Computed values

compound, symmetry, system, measured, functional, ΔEf [eV atom⁻¹]
Co3AlO6, C2/m, -, -, r²SCAN, -1.7
NaCaP (sodium calcium phosphide), F-43m, -, -, r²SCAN, -1.0
Sr2BiTaO6, P21/c, -, -, HSE, -2.6
LaB3C3, Pmma, -, -, r²SCAN, -0.3
ZrNbSb, I4/mmm, -, -, r²SCAN, -0.6
SbAs3S6, P-1, -, -, r²SCAN+rVV10, -0.2
Zr2Mo12P7, P-6, -, -, GGA-PBEsol, -0.5
Mg3Pb intermetallic, Pm-3m, -, -, r²SCAN, -0.1
RbCaSb (rubidium calcium antimonide), P4/nmm, -, -, r²SCAN+rVV10, -1.0
CaThSe2, R3m, -, -, r²SCAN, -2.0
CaMn2P2, P-3m1, -, -, r²SCAN, -1.0
TaH, Cccm, -, -, r²SCAN, -0.2
Y2B3C5, Amm2, -, -, GGA-PBEsol, -0.3
GaGeP, P3m1, -, -, r²SCAN, -0.3
NaMo2Te4F, P63/mmc, -, -, r²SCAN+rVV10, -0.9
Sr3InRhO6 (strontium indium rhodium oxide), R-3c, -, -, r²SCAN+rVV10, -2.4
RbCu3Br2Cl2, C2, -, -, r²SCAN, -0.9
B20 RhSi, -, -, formation enthalpy = -122.17 kJ/mol, r²SCAN, -0.8
Pd2PtGa6, P-3m1, -, -, r²SCAN, -0.5
Nb2Sb2S4F, R-3m, -, -, vdW-DF-cx, -1.1
SrTeO3, Pc, no spin, -, r²SCAN, -2.0
LiBeB4N5, Cmcm, -, -, r²SCAN, -1.3
TaPt3, Pmmn, -, -, r²SCAN, -0.8
YbGa intermetallic, Cmcm, -, -, r²SCAN, -0.6
Cs2NaBiCl6 (cesium sodium bismuth chloride), P-3m1, -, -, r²SCAN+rVV10, -1.9
Pd2PtTl2In, Cmmm, -, -, r²SCAN, -0.3
Cs4AuBi3 intermetallic, C2, without spin polarization, -, r²SCAN+rVV10, -0.5
La8Pt3Au3, R32, -, -, r²SCAN, -0.9
Lu3Ni3Pb2, Cmcm, -, -, r²SCAN+rVV10, -0.5
TcSeS, F-43m, -, -, r²SCAN, -0.7
LiBaSrAu intermetallic, Pmmn, -, -, r²SCAN, -0.4
LiZnSiPN4, I-4, -, -, r²SCAN+rVV10, -1.0